DFT-PBEsol predicts that AlAs₂In₂Sb (C2/m) has a volume of 23 Å^3/atom.
DFT-PBEsol gives vanadium-site Hf in AgRb₂Se₄V (Fddd) (1 in 4) a theoretical width of the largest electronic gap close to EF of 1.036 eV and a theoretical ε(lowest unoccupied) − ε(highest occupied) of 0.000 eV.
rVV10 gives a two-dimensional (2D) nanosheet of gallium(I) chloride (C2/m) (1 layer) an EA of 4.6 eV.
DFT-HSE06 gives the (100) surface of LiMgBN2 (I-4m2) (3.8 Å film) a theoretical direct band gap of 3.798 eV.
DFT-r2SCAN predicts that the (100) surface of Ba3Sr2Ca (Cmmm) (6.6 Å film) has a mean nearest-neighbor separation of 4.040 Å, a z_max − z_min of the slab's atomic positions of 5.655 Å and a smallest interatomic separation of 3.929 Å.
DFT-PBEsol predicts that GeSeTe (I2₁2₁2₁) (remark: doubtful: the gap is so narrow that the bands may be inverted) has a hole conductivity effective mass (directional harmonic mean) of 0.320 m_0.
DFT-PBEsol gives Co₆Fe₄Ni₅Pd (P1) (remark: doubtful: the cells may differ in a second way, such as a distortion that only some of them made, so their differences needn't come from the stated change) an E_mix (ref. Fe₂Co₃Ni₃ and Fe₂Co₃Pd₃, both C2/m) of 11.05 meV atom⁻¹.
DFT-PBEsol gives a neutral H vacancy defect (site 2 of 2) in CuH₂O₅Se (P1̄) (36-atom cell) a maximum local spin moment of 0.656 μ_B.
DFT-r2SCAN gives neutral C in an interstitial position in Nb₁₁W₅ (Pm3̄m) (32-atom cell) a density of states within about 0.4 eV of the Fermi energy of 0.855 states/eV per atom.
MACE-MPA-0 (machine-learned potential) gives BiCuMnSe₃(100) surface (P2₁/m) (15.1 Å film) (remark: not the ground state) a specific surface energy of 0.1 J/m².
r2SCAN+SOC predicts that a neutral Al vacancy defect (next to 6 Al, 3 Co, 3 Ir and 2 Pt) in Al₅Co₂Ir₂Pt (C2/m) (30-atom cell, from the pure elements) (remark: doubtful: it includes the strain energy of another functional's geometry) has a formation enthalpy of 2.6 eV.
DFT-r2SCAN predicts that a neutral Al vacancy defect in zinc-blende aluminium arsenide (54-atom cell, As-rich) (remark: doubtful) has a formation enthalpy of 3.2 eV.
DFT-HSE06 predicts that Ag4Au2Cu (Immm) (remark: doubtful: the cell and its end members may not have kept one structure) has an E_mix (ref. Ag₆Cu and Au₆Cu, both Immm) of -28.98 meV atom⁻¹.
DFT (LDA) predicts that Pb₃SeSn₂Te₄(100) surface (Imm2) (8.9 Å film) has an IP of 4.7 eV.
r2SCAN+D4 gives P substituting for O in delafossite CuAlO2 (R-3m) (1 in 14) a theoretical width of the largest electronic gap close to EF of 1.434 eV and a theoretical ε(lowest unoccupied) − ε(highest occupied) of 0.000 eV.
DFT-PBEsol predicts that AuNa₃O₂(100) surface (P4₂/mnm) (4.8 Å film) has a specific surface energy of 0.5 J/m².
HSE06+D3 predicts that a two-dimensional (2D) nanosheet of ordered In₀.₅Ga₀.₅S₀.₅Se₀.₅ (P3m1) (1 layer) (remark: doubtful) has an EA of 4.2 eV.
DFT-HSE06 gives In₃PtSn₂Y₃(101̄0) surface (P6̄2m) (6.5 Å film) (remark: doubtful: it includes the strain energy of another functional's geometry) a specific surface energy of 0.8 J/m².
DFT-HSE06 gives MoNbTi(112̄0) surface (P3m1) (6.7 Å film) (remark: doubtful: it includes the strain energy of another functional's geometry) a specific surface energy of 2.5 J/m².
r2SCAN+rVV10 gives a neutral La vacancy defect (16-fold site) in LaNi₂Pt (C2/m) (36-atom cell) a density of states within about 0.4 eV of the Fermi energy of 0.689 states/eV per atom, a spin polarization around the Fermi energy of -34.18 %, a net spin magnetisation per cell of 5.796 μ_B and a maximum local spin moment of 0.505 μ_B.
DFT-PBEsol predicts that Al-site Sn (next to 4 As) in ordered In₀.₂₅Al₀.₇₅As₀.₇₅Sb₀.₂₅ (Pm) (1 in 12) has an energy of substitution of 1.4 eV.
PET-OMat-S (machine-learned potential) predicts that In₃IrLa₃Sn₂ (P6̄2m) has a formation energy from the elements of -0.7 eV atom⁻¹.
DFT-HSE06 gives ordered Mg₀.₄Zn₀.₆Se(100) surface (I4̄m2) (4.1 Å film) a theoretical direct band gap of 3.569 eV.
TASK gives hafnium germanate (I4₁/amd) a hole conductivity effective mass (directional harmonic mean) of 2.455 m_0.